{"compound": "tetragonal AlTc", "space_group": "P4/nmm, no. 129", "method": "r2SCAN meta-GGA", "cell volume per atom [Å³ per atom]": 14}
{"compound": "orthorhombic HgNi2Hf2", "space_group": "Cmmm, no. 65", "method": "r2SCAN meta-GGA", "magnetic moment per atom [μB/atom]": 0.0}
{"compound": "triclinic Al2Ag6Si2O9", "space_group": "P1, no. 1", "method": "r2SCAN meta-GGA", "formation energy from the elements [eV atom⁻¹]": -1.8}
{"compound": "NiPdO3", "space_group": "R-3", "method": "r2SCAN+U", "maximum local moment m_max [Bohr magnetons]": 1.65, "net magnetization [T]": 0.00, "energy advantage of parallel spin alignment over the best alternative arrangement [meV per magnetic atom]": -5.3}
{"compound": "Cu2AuZn", "space_group": "P4/nmm", "method": "r2SCAN meta-GGA", "D_calc [g cm⁻³]": 12.00, "energy of cohesion [eV atom⁻¹]": 3.26, "N(EF) [per eV per atom]": 0.291}
{"compound": "tetragonal TiFeCsO4", "space_group": "I-4, no. 82", "method": "r2SCAN+U", "magnetic moment per atom [μB/atom]": 0.0}
{"compound": "orthorhombic Tc2LaKO6", "space_group": "Cmcm, no. 63", "method": "r2SCAN meta-GGA", "formation energy from the elements [eV atom⁻¹]": -2.3}
{"compound": "cubic Ti4CsSb12", "space_group": "Im-3, no. 204", "method": "r2SCAN meta-GGA", "cell volume per atom [Å³ per atom]": 29}